Calculations on 73.4SiO2·19.6Ta2O5·7Sc2O3 glass with DFT-r2SCAN (remark: a learned potential made the glass) yield a form. energy of -2.98 eV atom⁻¹.